Computed values

InNb2Rh2 (space group I4/mmm); LDA; volume 16.1 Å³/atom